Calculated properties

Q: What does DFT (PBEsol) give for CaMgGe (calcium magnesium germanide) (space group Pnma)?
A: The calculated band gap is 0.00 eV.

Task: estimate the hybrid DFT (HSE06) result for intermetallic NbWMo4 (space group Cmm2).
Answer: calculated band gap 0.00 eV

Q: What does hybrid DFT (HSE06) give for a (11-20)-oriented surface of intermetallic La2Y3 (space group R-3m) (7.2 Å thick)?
A: The calculated band gap is 0.00 eV.

Q: What does HSEsol give for a (001)-oriented surface of nickel tantalate (NiTa2O6) (space group P4_2/mnm) (13.5 Å thick)?
A: The calculated band gap is 3.77 eV.

Q: What does HSE12 give for BaCaP2 (barium calcium phosphide) (space group P-6m2)?
A: The calculated band gap is 1.21 eV.

Task: estimate the vdW-DF3-opt2 result for a (100)-oriented surface of CaBiS2Br (space group C2/m) (13.2 Å thick).
Answer: calculated band gap 1.26 eV

Q: What does DFT (PBEsol) give for a (110) thin film of intermetallic V2MoPd (ca. 11 Å thick, outermost palladium exchanged for zinc)?
A: The calculated band gap is 0.00 eV.

Q: What does hybrid DFT (HSE06) give for the (010) surface of Na2TiNi2S4 (space group C2/m) (5.2 Å film) (remark: doubtful)?
A: The calculated band gap is 0.99 eV.

Task: estimate the LDA (VWN) result for a (001) film of Ta4Mo (about 8 Å thick ({100} on the underlying cubic axes), with Nb for the outermost Ta).
Answer: calculated band gap 0.00 eV

Task: estimate the r2SCAN+rVV10 result for intermetallic Mg5Ag4Zn (space group P4/mmm).
Answer: calculated band gap 0.00 eV

Task: estimate the hybrid DFT (HSE06) result for a (100) thin film of intermetallic PdAg4Sn (thickness: approx. 9 Å, indexing: ordered cell, substitution: Ni for outermost Ag).
Answer: calculated band gap 0.00 eV

Q: What does HISS give for a (100)-oriented surface of intermetallic CoCu4Al5 (space group C2/m) (15.0 Å thick)?
A: The calculated band gap is 0.00 eV.

Task: estimate the DFT (LDA) result for a (11-20)-oriented surface of B4PAsSb2 (space group R3m) (5.2 Å thick).
Answer: calculated band gap 0.00 eV

Task: estimate the hybrid DFT (HSE06) result for the (001) surface of Zr2Ti2N3 (space group C2/m) (5.1 Å film).
Answer: calculated band gap 0.00 eV

Q: What does WC give for cadmium metaniobate (CdNb2O6) (space group Amm2)?
A: The calculated band gap is 3.03 eV.

Task: estimate the hybrid DFT (HSE06) result for a (100) thin film of intermetallic Ca6GaAl (t_film ≈ 13 Å, surface ∥ parent {110}_tet, In replacing the outermost Al).
Answer: calculated band gap 0.00 eV

Task: estimate the DFT (PBEsol) result for intermetallic Pu2TaRh9 (space group P-3m1).
Answer: calculated band gap 0.00 eV

Task: estimate the hybrid DFT (HSE06) result for the (100) surface of BaTeSe (space group Imm2) (8.7 Å film).
Answer: calculated band gap 0.00 eV

Q: What does PBEsol+DMFT give for intermetallic ScRhAu2 (space group I-4m2)?
A: The calculated band gap is 0.00 eV.

Q: What does DFT (PBEsol) give for intermetallic FePt3Ni4 (space group Immm)?
A: The calculated band gap is 0.00 eV.

Task: estimate the hybrid DFT (HSE06) result for intermetallic Hf2Zr4FeSn2 (space group Amm2).
Answer: calculated band gap 0.00 eV

Q: What does r2SCAN+D3(BJ) give for Ga2S2Se (space group I4_1md)?
A: The calculated band gap is 2.94 eV.

Task: estimate the DFT (r2SCAN) result for the (10-11) surface of VCo6Ge6 (space group P6/mmm) (3.7 Å film).
Answer: calculated band gap 0.00 eV

Task: estimate the hybrid DFT (HSE06) result for Sc6Hf3TiN8 (scandium hafnium titanium nitride) (space group Cm).
Answer: calculated band gap 0.00 eV